First-principles data

According to r2SCAN, Ru3Co2Ir4 (space group Immm) (remark: doubtful: it includes the strain energy of another functional's geometry) has an Ir4Co5–Ir4Ru5 mixing energy (I4/mmm endmembers as reference) of 83.63 meV per atom.